Calculated properties

crystal & symmetry & case & theory & remark & result \\
\hline
AlHMe2 adsorbed on Ru(0001), with a quarter layer of O in hcp hollows (2×2) & - & molecularly adsorbed at 0.99 per nm² & r2SCAN+rVV10 & partly dissociated, with a bond stretched by over 18%; at best metastable, as a reacted form is lower in r2SCAN+rVV10 & shortest bond length between an Al atom of the adsorbate and an Ru atom of the surface 2.96 Å; shortest bond length between an Al atom of the adsorbate and an O atom of the surface 1.88 Å; shortest bond length between an H atom of the adsorbate and an Ru atom of the surface 1.67 Å; largest Δd(Al-H) on adsorption 0.306 Å; largest Δd(Al-C) on adsorption 0.015 Å \\
amorphous InGaZnO4 of low density (4.75 g/cm³) & - & In atom (neighbours O at 2.09, 2.17, 2.19, 2.32, 2.34 and 2.38 Å; nearest metal Ga at 2.99 Å; 5.09 Å from the defect) at an O vacancy holding one H (charge 0; as H on metal; the missing O was bonded to 2 In and 1 Zn; nearest metals Zn at 1.7 Å, In at 2.3 Å, In at 2.4 Å, Ga at 3.2 Å and Ga at 3.7 Å) & LAK on r2SCAN geometries & a learned potential made the glass; this form is never the stable one in HSE06 & site-projected s spin magnetisation (PAW sphere) 0.005 electrons; α minus β p-electron population in the atom's PAW sphere 0.004 electrons; d-orbital spin population in the atom's PAW sphere 0.001 electrons \\
clean Si(001)-2×1 & - & reaction Si2H6(g) → Si2H5* + H* (dissociative adsorption) at the two atoms of one dimer (bare Si and bare Si), 2.36 nm² cell & HSE06-D3(BJ)//r2SCAN+rVV10 & not checked against measurements & E_ads before reaction (negative = bound) -0.83 eV; reaction energy relative to the separated reactants -2.69 eV \\
amorphous phase of In-Ga-Zn-O with 1:1:4 cation stoichiometry & - & O atom (bonded to 1 Ga and 3 Zn at 1.87 to 2.09 Å), quenched, defect-free, sample ID 3 & LAK on r2SCAN geometries & such values missed their lab check; a learned potential made the glass & nuclear quadrupole coupling constant C_Q of ¹⁷O 1.83 MHz \\
*SiH3F → *SiH3 + *F on Mo5Si3(110) (Si-terminated) & - & - & optB88-vdW//rev-vdW-DF2 & the same calculation in rev-vdW-DF2 missed its lab check; it probably has a faster way to split & intrinsic activation energy of the surface step, from the adsorbed reactant 1.26 eV; saddle-point energy with respect to the gaseous reactant 0.13 eV \\
the reaction CHC(O)O* → CC(O)O* + H* on Mo(110) & - & - & rev-vdW-DF2 & - & transition-state C–H bond length for the bond being broken 1.51 Å; imaginary frequency of the transition state (magnitude, rigid slab) 1065 cm^-1; net QTAIM charge on the adsorbate in the transition state -1.87 e; zero-point energy contribution to the forward activation barrier -0.14 eV \\
polar orthorhombic (Pca21) ZrO2 with Y on 12.5% of the cation sites and W on 6.25% of the cation sites & - & stress-free, one quasi-random Zr26Y4W2O64 cell & DFT (PBEsol) & not checked against measurements & mean electronic dielectric constant 5.50 \\
amorphous In-Ga-Zn oxide (In:Ga:Zn = 1:2:1) & - & O atom (bonded to 1 In, 1 Ga and 2 Zn at 1.90 to 2.19 Å), defect-free, quenched sample 3 & LAK on r2SCAN geometries & such values missed their lab check; a learned potential made the glass & nuclear quadrupole coupling constant C_Q of ¹⁷O -2.20 MHz \\
bare TiN(100) & - & Hf atom (in C9H17HfN2; bonded to 2 N and 5 C, and to N of the surface) of the adsorbed product of the step HfCp(NMe2)3 → Hf(C5H5)(NMe2)2* + NMe2*, coverage 0.86 per nm² & r2SCAN ΔSCF on r2SCAN+rVV10 geometries & not checked against measurements; the program warned about the relaxation's electronic state; the product may have lower forms; less sure for a transition metal in a compound & core-level Hf 4f7/2 binding-energy shift (relative to Hf bonded to 3 N and 5 C in gaseous HfCp(NMe2)3, after adding the adsorbate-free surface's work function) -2.13 eV; initial-state part of the Hf 4f7/2 shift (relative to Hf bonded to 3 N and 5 C in gaseous HfCp(NMe2)3, after adding the adsorbate-free surface's work function) 0.68 eV; final-state (screening) part of the Hf 4f7/2 shift (relative to Hf bonded to 3 N and 5 C in gaseous HfCp(NMe2)3, after adding the adsorbate-free surface's work function) -2.81 eV \\
gas-phase protolysis Ni(acac)2 + CH3OH → Ni(CH3O)(acac) + Hacac & - & Hacac: acetylacetone (enol), acac: acetylacetonate & collision-limit rate theory on r2SCAN-D4//ωB97X-D3(BJ) & the same calculation in ωB97M-V missed its lab check on rates; no saddle was found, and the real rate may be far lower; a ground state's spin is unsure & upper limit to log₁₀ k at 100 °C (high-pressure limit, k in cm³ molecule⁻¹ s⁻¹) -21.3; upper limit to log₁₀ k at 200 °C (high-pressure limit, k in cm³ molecule⁻¹ s⁻¹) -18.5; upper limit to log₁₀ k at 300 °C (high-pressure limit, k in cm³ molecule⁻¹ s⁻¹) -16.6; upper limit to log₁₀ k at 400 °C (high-pressure limit, k in cm³ molecule⁻¹ s⁻¹) -15.3 \\
amorphous phase of In-Ga-Zn-O with 2:1:1 cation stoichiometry & - & O atom (bonded to 2 In, 1 Ga and 1 Zn; to 3 In and 1 Ga without the defect; 2.55 Å from the defect) at interstitial H (charge -1; as H on metal; nearest metals Zn at 1.6 Å, Zn at 1.7 Å, In at 2.6 Å, Ga at 2.9 Å and Zn at 3.2 Å) & HSE06 on r2SCAN geometries & such values missed their lab check; a learned potential made the glass; usually not the lowest form at this charge; includes a lasting rearrangement of the glass; the sign means little, as η is near 1 & nuclear quadrupole coupling constant C_Q of ¹⁷O 1.87 MHz \\
HfZrO4 & Pc & carbon-for-oxygen substitution, polar orthorhombic phase, Hf and Zr in alternate (001) planes, charge -1, spin 1/2, on the O site with 2 Hf and 2 Zr at a mean 2.19 Å, about C1 symmetry, nucleus: C with 2 Hf at 2.14 to 2.23 Å and 2 Zr at 2.19 to 2.21 Å, part of the defect and with the most spin & PBEsol on HSE06 geometries & this charge is never the stable one & ¹³C Fermi contact term a 31.8 MHz; anisotropic ¹³C HFC A_aniso (A∥ = A_iso + 2A_aniso) 52.2 MHz; net spin within the atom's Voronoi cell 0.607 electrons \\
surface reaction CH3OH(ads) + F(ads) → CH3O(ads) + HF(ads) on Ir(111) & - & - & harmonic transition-state theory on RPBE//rev-vdW-DF2 & a lower minimum lies just before the saddle & 200 °C forward rate constant per site at unit coverages, log10(k/s⁻¹) 12.5; 300 °C forward rate constant per site at unit coverages, log10(k/s⁻¹) 12.8; 400 °C forward rate constant per site at unit coverages, log10(k/s⁻¹) 13.0 \\
pristine (111) face of Cu2O & - & ordered monolayer of the amine C4H11N (R-NH2 → RNH2*, R = butyl), 4.84 × 10¹⁴ molecules/cm², 3 per cell & rev-vdW-DF2 & this kind of calculation missed its lab check; such changes were mostly too negative; a non-stoichiometric surface may be more stable; not every molecule is bonded to the surface; includes a rearrangement of the surface & coating-induced work function change Δφ from the vacuum level shift under flat-band conditions -2.50 eV \\
isolated neutral Be–K atom pair & - & lowest of the calculated electronic states & scalar-relativistic r2SCAN & - & highest occupied orbital eigenvalue ε_H at 1.3 Å -2.90 eV; highest occupied orbital eigenvalue ε_H at 1.4 Å -2.93 eV; highest occupied orbital eigenvalue ε_H at 1.5 Å -2.93 eV; highest occupied orbital eigenvalue ε_H at 1.6 Å -2.90 eV; highest occupied orbital eigenvalue ε_H at 1.8 Å -2.87 eV; highest occupied orbital eigenvalue ε_H at 2 Å -2.52 eV \\
SiBr2* dissociation into SiBr* and Br* on the Si-terminated C49-TiSi2(021) surface (a < c < b) & - & - & harmonic transition-state theory on rev-vdW-DF2 & this method missed its lab check on barriers; the surface itself rearranges & log₁₀ of the forward rate constant k_f (s⁻¹) at 200 °C 10.3; log₁₀ of the forward rate constant k_f (s⁻¹) at 300 °C 10.7; log₁₀ of the forward rate constant k_f (s⁻¹) at 400 °C 11.0; log₁₀(k_−1/s⁻¹), reverse step, per site with θ = 1 for each reacting adsorbate, T = 300 °C 3.5; log10 γ at 300 °C, γ = reaction probability per gas-surface collision 0.0 \\
the gas-phase reaction S(OH)2 → S(OH) + OH & - & - & a collision-limit estimate on PBE0-D3(BJ) & not checked against measurements & upper limit of log10 k∞ (k∞ in s⁻¹) at 200 °C -15.3; upper limit of log10 k∞ (k∞ in s⁻¹) at 300 °C -9.5; upper limit of log10 k∞ (k∞ in s⁻¹) at 400 °C -5.4 \\
zincblende SiGe & F-43m & yttrium-for-silicon substitution, alloy with ordered site occupancy, spin-only moment 0 μ_B at charge state +1, 1 μ_B at charge state 0 & DD-r2SCAN & a lower electronic state was found; such values missed their lab check & Franck–Condon shift d_FC in charge state +1, from the geometry of charge state 0 0.32 eV; Franck–Condon shift d_FC in charge state 0, from the geometry of charge state +1 0.15 eV \\
monoclinic HfO2 & P21/c & interstitial H, charge 0, spin 1/2, about C1 symmetry, nucleus: O with 3 Hf at 2.05 to 2.14 Å and 1 H at 2.18 Å, 2.18 Å from the atom with the most spin & HSE06 hybrid DFT & this charge is never the stable one & Fermi contact hyperfine coupling a_iso of ¹⁷O -17.2 MHz; ¹⁷O anisotropic hfi parameter (A∥ − a)/2 -4.81 MHz; ¹⁷O quadrupolar coupling constant C_Q -0.69 MHz; EFG asymmetry parameter η 0.29; net spin within the atom's Voronoi cell 0.027 electrons; l = 0 projected spin population in the atom's PAW sphere 0.002 electrons \\
amorphous In-Ga-O with In:Ga = 3:1 & - & O atom (bonded to 4 In; 2.97 Å from the defect) at an O vacancy holding one H (charge +1; as H on metal; the missing O was bonded to 2 In and 2 Ga; nearest metals Ga at 2.0 Å, In at 2.1 Å, Ga at 2.3 Å, In at 2.7 Å and Ga at 3.3 Å) & HSE06 on r2SCAN geometries & such values missed their lab check; a learned potential made the glass & nuclear quadrupole coupling constant C_Q of ¹⁷O -1.42 MHz \\
an isolated pair of neutral Se and Re atoms & - & lowest electronic state found, relative to the separate atoms & scalar-relativistic r2SCAN & not checked against measurements & interaction potential at an internuclear distance of 0.35 Å 8728.1 eV; interaction potential at an internuclear distance of 0.4 Å 5957.7 eV; interaction potential at an internuclear distance of 0.45 Å 4200.1 eV; interaction potential at an internuclear distance of 0.5 Å 3012.4 eV; interaction potential at an internuclear distance of 0.6 Å 1573.7 eV; interaction potential at an internuclear distance of 0.7 Å 873.8 eV \\
an extra K atom in borosilicate glass with four B to 15 Si & - & charge +1, mean over cells' lowest sites & r2SCAN meta-GGA & this method missed its lab check; the glass is a bond-switching model & NN distance around K 2.75 Å \\
the reaction 5 Ni(tmeda)Cl2(g) + 3 AlI3(g) → Ni5Al3(s) + 4 tmeda(g) + 2 C2H2(g) + 2 HCN(g) + 9/2 I2(g) + 10 HCl(g) & - & tmeda: tetramethylethylenediamine & r2SCAN+rVV10//rev-vdW-DF2 & this method missed its lab check, putting depositions too far uphill & ΔE_rxn (electronic) 22.11 eV; Δ_rG at 200 °C, p_i = 1 bar for every gas 9.61 eV; Δ_rG at 300 °C, p_i = 1 bar for every gas 7.41 eV; Δ_rG at 400 °C, p_i = 1 bar for every gas 5.20 eV \\
gas-phase reaction MoOF4 + Si(OH)(NH2)3 → MoO(OSi(NH2)3)F3 + HF & - & second reactant: a molecular model of a silanol on nitride; surface modeled: silicon nitride & transition-state theory with Eckart tunneling on r2SCAN-D4//ωB97X-D3(BJ) & not checked against measurements & log10(k_∞/cm³ molecule⁻¹ s⁻¹) at 100 °C -14.3; log10(k_∞/cm³ molecule⁻¹ s⁻¹) at 200 °C -14.5; log10(k_∞/cm³ molecule⁻¹ s⁻¹) at 300 °C -14.7; log10(k_∞/cm³ molecule⁻¹ s⁻¹) at 400 °C -14.8 \\
SrCu2Si2 & I4/mmm & relaxed using the r2SCAN functional & r2SCAN + spin-orbit coupling + Boltzmann transport with a constant relaxation time & the same calculation in r2SCAN missed its lab check on Hall coefficients for a constant mean free path & low-field Hall coefficient R_0 for H ∥ a at T = 295 K 0.735 ×10⁻¹⁰ m³/C; low-field ordinary Hall coeff. (295 K, B ∥ c, n-type negative) -0.061 ×10⁻¹⁰ m³/C; orientation-averaged normal Hall coefficient at 295 K (low field, negative for n-type conduction) 0.470 ×10⁻¹⁰ m³/C \\
cluster of 2 Ni atoms on the clean W termination of WC(0001) & - & most stable cluster geometry obtained, surface reaction not included & RPBE & the same calculation in r2SCAN+rVV10 missed its lab check & cluster binding energy per atom vs. separated adatoms on the surface (positive = bound) 0.03 eV; energy cost of splitting off one atom as an isolated adatom 0.07 eV; E_f/atom, referenced to the bulk metal -0.01 eV; mean adsorption energy per atom relative to free atoms (positive = exothermic) 4.14 eV \\
reaction Ru(Me-amd)(CO)2* → Ru(CO)2* + Me-amd* on Al-terminated RuAl(100) & - & Me-amd: N,N'-dimethylacetamidinate & RPBE//rev-vdW-DF2 & this method puts whole depositions too far uphill & Δ_rE for separately adsorbed species -1.46 eV \\
Cu(P(CH3)3) adsorbed on Al-terminated θ-CuAl2(001) precovered with 10.9 Al per nm² & - & 1.46 nm² cell & optB88-vdW//rev-vdW-DF2 & the same calculation in rev-vdW-DF2 missed its lab check on clean surfaces & ΔE_f [Cu(s), CH4(g), PH3(g), H2(g) reference] -0.38 eV; adsorption energy penalty vs. the clean surface (positive = weaker binding) -0.41 eV \\
gas-phase ion-pair formation e⁻ + GeMeCl3 → GeMeCl2⁺ + Cl⁻ + e⁻ & - & - & PBE0-D3(BJ)//ωB97X-D3(BJ) & not checked against measurements & reaction threshold energy from thermochemistry at 0 K 8.12 eV \\
wurtzite AlN & P6_3mc & oxygen-for-nitrogen substitution neighboring a vacancy on the aluminum sublattice, lowest-energy configuration for each charge state & HSE06 hybrid DFT & the spin is unsure; not checked against measurements & P_min (q = 0), lowest principal value of the elastic dipole tensor P_ij (P > 0 for expansion) 1.3 eV; median of the three elastic dipole tensor eigenvalues for the defect with charge 0 (positive when the crystal tends to expand) 1.6 eV; maximum eigenvalue of the elastic dipole tensor P_ij for q = 0 (positive = expansive) 6.5 eV \\
clean copper (111) surface & - & RuO4 adsorbed on a full inhibitor layer of pyrrole (bound by pyrrole → C4H4N* + ½ H2; 4.0 per nm²), less one molecule per cell,, supercell area of 1.48 nm² & optB88-vdW//r2SCAN+rVV10 & not checked against measurements & ΔE_ads for the molecularly adsorbed state (negative = stable) -2.76 eV \\
the bcc Mo(110) / 7 atomic planes of bcc W(110) / bcc Mo(110) junction & - & listed from the bottom up, strained by up to 0.4%, close-packed rows parallel & RPBE & the same calculation in r2SCAN missed its lab check; an idealized interface & W_ad of the W/upper Mo interface 5.74 J/m² \\